Calculations on the gas-phase dissociation Ga(tBu)2⁻ → Ga(tBu) + tBu⁻ with ωB97M-V//ωB97X-D3(BJ) (remark: not checked against measurements) yield a dissociation energy (T = 0 K) of 2.28 eV.